First-principles data

formula, symmetry, case, method, remark, result
Mg3Al2N4, C2/c, -, DFT-PBEsol, -, average volume per atom 10.8 Å3/atom
Al₆CuRu₂, C2/m, -, DFT (r2SCAN), doubtful: it includes the strain energy of another functional's geometry, ΔH_f -0.53 eV atom⁻¹
TaNbC, P3m1, -, DFT-PBEsol, -, ΔH_f -0.61 eV atom⁻¹
Ir₂NbO₈Rh, Imm2, -, MACE-MPA-0 (machine-learned potential), -, bulk modulus 233 GPa
SnSi2, Imma, +4.5% shear strain between [100] and [001], DFT-PBEsol, -, electronic DOS in a window of about ±0.2 eV centered on the Fermi energy 0.137 states/eV per atom; total energy per atom referenced to zero strain 7.658 meV per atom; τ 2.184 GPa
LuO₆Pb₂Ta, P4/mmm, -, AM05, doubtful: it includes the strain energy of another functional's geometry, ΔH_f -2.37 eV atom⁻¹
PtPd2Ni3Si3, Amm2, "+1.6% biaxial strain in the (010) plane, other dimensions held", DFT-PBE, -, ⟨d_NN⟩ 2.389 Å; shortest Si–neighbor distance in the first coordination shell 2.339 Å; longest Si–neighbour distance in the first coordination sphere 2.648 Å
AgAlAu₄, P-6m2, -, PET-OMat-S (machine-learned potential), without LO-TO splitting, highest optical phonon frequency at Γ 192 1/cm
zinc thioaluminate, -, 2D form, HSE06@PBE, -, ionization potential 5.80 eV
GeSi2O6, C2, -, DFT-PBE, doubtful, m_h* (harmonic average over directions) 3.640 m₀
BiGe₂Sb₃Te₈, Pm, -, HSE06@PBE, "doubtful: the step to a band edge, which was taken from another method's bands, may not hold here", calculated minimum vertical band gap 0.493 eV
GaAlO3, Pmn21, -, DFT (LDA), doubtful, m_h* (harmonic average over directions) 2.384 m₀